BaYMn<sub>2</sub>O<sub>5</sub> [P4/nmm]
functional: HSE06 hybrid DFT
electron effective mass: 0.63 m_e

CaAu<sub>2</sub>S<sub>2</sub> [I4<sub>1</sub>/amd]
functional: r2SCAN meta-GGA
electron effective mass: 0.49 m_e

FrTiBr<sub>3</sub> [C2/m]
functional: r2SCAN+U+rVV10
electron effective mass: 26.00 m_e

KTl<sub>3</sub>(SeO<sub>3</sub>)<sub>2</sub> [P-3m1]
functional: r2SCAN meta-GGA
electron effective mass: 1.10 m_e

Rb<sub>2</sub>Tm<sub>2</sub>ZrS<sub>6</sub> [C2/m]
functional: r2SCAN+rVV10
electron effective mass: 0.78 m_e

CuCoZrS4 [Imma]
functional: r2SCAN meta-GGA
electron effective mass: 0.80 m_e

AgW(PO<sub>4</sub>)<sub>2</sub> [C2/m]
functional: r2SCAN+U
electron effective mass: 2.40 m_e

CrTaO<sub>4</sub> [P2<sub>1</sub>/c]
functional: r2SCAN+U
electron effective mass: 0.85 m_e

chalcopyrite ZnGeAs<sub>2</sub> [I-42d]
functional: r2SCAN meta-GGA
electron effective mass: 0.05 m_e

TlOsOCl<sub>4</sub> [C2/m]
functional: r2SCAN+rVV10
electron effective mass: 2.30 m_e

AgBi<sub>2</sub>CuSe<sub>4</sub> [Pmn2<sub>1</sub>]
functional: r2SCAN+rVV10
electron effective mass: 0.69 m_e

TiTcCoGe [F-43m]
functional: r2SCAN meta-GGA
electron effective mass: 0.88 m_e

RbKMnSe<sub>2</sub>S [C2/m]
functional: r2SCAN+rVV10
electron effective mass: 4.00 m_e

SrNdAgSe<sub>2</sub>S [Cmcm]
functional: r2SCAN+rVV10
electron effective mass: 0.67 m_e

Ba<sub>2</sub>CaSi<sub>2</sub>O<sub>6</sub> [R-3m]
functional: r2SCAN meta-GGA
electron effective mass: 1.30 m_e

SrGe<sub>2</sub>F<sub>6</sub> [C2/c]
functional: r2SCAN meta-GGA
electron effective mass: 1.20 m_e

Ca<sub>3</sub>Fe<sub>2</sub>N<sub>4</sub> [Imm2]
functional: r2SCAN meta-GGA
electron effective mass: 1.80 m_e

Ag<sub>2</sub>MgTiSe<sub>4</sub> [I-4]
functional: r2SCAN+rVV10
electron effective mass: 1.50 m_e

Rb<sub>4</sub>Cd<sub>3</sub>F<sub>10</sub> [I4/mmm]
functional: r2SCAN meta-GGA
electron effective mass: 0.52 m_e

Ti2ScBiBa2O9 [Cmmm, orthorhombic]
functional: r2SCAN meta-GGA
electron effective mass: 0.77 m_e

TbPaSe<sub>4</sub> [C2/m]
functional: r2SCAN+rVV10
electron effective mass: 5.90 m_e

Zn<sub>3</sub>P<sub>2</sub>S<sub>8</sub> [P-4n2]
functional: r2SCAN meta-GGA
electron effective mass: 1.20 m_e

BaZnMnSe3 [Cmcm]
functional: r2SCAN+rVV10
electron effective mass: 0.57 m_e

RbLiCdSe<sub>2</sub> [I-4m2]
functional: r2SCAN+rVV10
electron effective mass: 0.22 m_e

SnVF<sub>5</sub> [Immm]
functional: r2SCAN+U
electron effective mass: 42.00 m_e

K<sub>4</sub>H<sub>3</sub>Cl [Cmmm]
functional: r2SCAN+rVV10
electron effective mass: 0.81 m_e

Ba<sub>2</sub>V<sub>3</sub>F<sub>10</sub> [C2/m]
functional: r2SCAN+U
electron effective mass: 0.55 m_e

AgAlS<sub>2</sub> [R-3m]
functional: r2SCAN meta-GGA
electron effective mass: 0.41 m_e

YbMnO3 [P63cm]
functional: r2SCAN+U
electron effective mass: 27.00 m_e

BiScCr<sub>2</sub>O<sub>6</sub> [R3]
functional: r2SCAN+U
electron effective mass: 2.00 m_e

CrVS<sub>3</sub> [P2<sub>1</sub>/m]
functional: r2SCAN meta-GGA
electron effective mass: 1.30 m_e

Ca<sub>3</sub>Th<sub>2</sub>PuP<sub>6</sub> [C2/m]
functional: r2SCAN+rVV10
electron effective mass: 5.50 m_e